[r2SCAN] ScRuP [P-62m]: real part of the dielectric function at 633 nm = 14, imaginary dielectric function ε_2(633 nm) = 19
[r2SCAN+rVV10] Au3Bi5Sb (gold bismuth antimonide) [P31m, No. 157]: elastic shear modulus = 15.0 GPa, elastic modulus = 41.3 GPa, Poisson's coefficient ν = 0.38, mass density = 11.8 g/cc, incompressibility K = 55.9 GPa, A^U = 2.2
[r2SCAN+U] Sr2CrTaO6 [Fm-3m]: calculated E_g (direct) = 2.92 eV, bandgap calculated with spin–orbit coupling (SOC) = 2.58 eV
[r2SCAN] Sc8P3Se4S [R-3m]: S 3p electron count per atom (filled states) = 4.8, normalized first moment of the occupied S 3p projected density of states about E_F = -5.51 eV
[r2SCAN] Ag8SeF6 [R-3, No. 148]: V/N = 16 A^3/atom
[r2SCAN] Mg2Ag8In [Imm2]: minimum Ag–Ag interatomic distance = 2.77 Å, distance between the nearest magnesium and silver atoms = 2.77 Å, distance between the nearest silver and indium atoms = 2.86 Å
[r2SCAN] YAg2SnS4 (yttrium silver tin sulfide) [P2/m, No. 10]: ρ × λ (worst axis) = 54.6 ×10⁻¹⁶ Ω m²
[r2SCAN+U] CaLa2CoO6 (calcium lanthanum cobalt oxide) [P-1, No. 2]: C11 = 195 GPa, C12 = 109 GPa, C13 = 117 GPa, C22 = 199 GPa, C23 = 110 GPa, C33 = 193 GPa